CsTa3O6(SeO3)2 in P-3m1, no. 164, molybdenum incorporated on the tantalum sublattice (Mo_Ta), 2d position, fractional coordinates 1/3, 2/3, 0.3; r²SCAN with HSE06 band edges (remark: further charges may be stable); unpaired electrons (charge +1): 0.00; unpaired electrons (charge -2): 3